Simulation summary

| Formula | Space group | Theory | Elastic stiffness c44 [GPa] | Voigt-Reuss-Hill Poisson ratio ν_VRH | Longitudinal sound speed in the polycrystalline material [km/s] | Speed of sound (shear waves, polycrystal) [km/s] | θ_D from elastic constants [K] |
|---|---|---|---|---|---|---|---|
| Be₃Cd₂STe₄ | R3m | PET-MAD-S 1.6+D3(BJ) (machine-learned potential) | 21.52 | 0.290 | 4.061 | 2.207 | 250.7 |